First-principles data

- CuGa2AsSe2 (space group No. 119), (116) facet, CuGa2AsSe2 termination above CuGa2AsSe2, from the bulk band edges: DFT-HSE06 electron affinity χ 4.5 eV
- PbZrO3 (space group No. 38), (100) facet, PbO termination above ZrO2, from the bulk band edges: DFT-r2SCAN VBM depth below vacuum 5.6 eV
- FeSeS (space group No. 31), (001) facet, S termination above Fe, from the bulk band edges: DFT-r2SCAN electron affinity χ 4.8 eV
- ZnBr2 (space group No. 142), selenium substituting for bromine (Se_Br), on the 32g position, fractional coordinates 0.01, -0.0, 0.88: r²SCAN+rVV10 with HSE06 band edges E_ZPL (hole capture, initial charge -1) 2.37 eV, dFC (hole capture, initial charge state -1) 0.43 eV, mean energy of the phonons coupled to hole capture by a centre of charge -1 26 meV, lower bound on the Huang–Rhys factor S for hole capture in charge state -1 16.6, classical NMP hole-capture barrier (initial charge state -1) 2.19 eV, Eem (radiative h⁺ capture, initial charge -1) 1.94 eV
- La2NBr2F (space group Ibam), Br vacancy: r²SCAN with HSE06 band edges E_ZPL (hole capture, initial charge 0) 3.09 eV, dFC (hole capture, initial charge state 0) 0.61 eV, mean energy of the phonons coupled to hole capture by a centre of charge 0 38 meV, lower bound on the Huang–Rhys factor S for hole capture in charge state 0 16.2, classical NMP hole-capture barrier (initial charge state 0) 2.51 eV, Eem (radiative h⁺ capture, initial charge 0) 2.48 eV
- wurtzite GaN (space group No. 186), magnesium–magnesium defect pair (Mg_Ga–Mg_Ga): DFT-HSE06 E_bind (p-type limit, EF = Ev, positive if bound) 0.12 eV, E_bind (EF = Ev + Eg/2, positive if bound) -0.51 eV, E_bind (n-type limit, EF = Ec, positive if bound) -0.51 eV, E_bind (neutral defects, positive if bound) 0.12 eV
- CuBSe2 (space group No. 33), copper self-interstitial (Cu_i): r²SCAN with HSE06 band edges (remark: further charges may be stable) number of unpaired electrons in the +1 charge state 0.00, number of unpaired electrons in the 0 charge state 1, number of unpaired electrons in the -2 charge state 1
- Au(SeO3)Cl (space group No. 2), hydrogen interstitial defect (H_i): DFT-HSE06 (+1/0) donor level above the valence band 1.89 eV, (+1/0) donor level below the conduction band 0.86 eV
- fergusonite YNbO4, yttrium-on-niobium antisite (Y_Nb): DFT-HSE06 (remark: further charges may be stable) (0/-1) acceptor level above the valence band 0.72 eV, (0/-1) acceptor level below the conduction band 4.52 eV, (-1/-2) double acceptor level above the valence band 1.24 eV, (-1/-2) double acceptor level below the conduction band 4.00 eV
- C16H12CdCl2N4O2 (space group C2/c), (100) surface, ending in Cl over Cd, from the bulk band edges: DFT-HSE06 VBM depth below vacuum 8.1 eV
- luzonite-type In3GaAs4 (space group P-43m), As on Ga's site, in the growth that favours it most: r²SCAN+rVV10 with HSE06 band edges defect formation energy at mid-gap 1.15 eV
- YZn12 (space group No. 139), (100) facet, a half-occupied layer of Zn termination above Zn and 4 Zn: DFT-r2SCAN WF 4.4 eV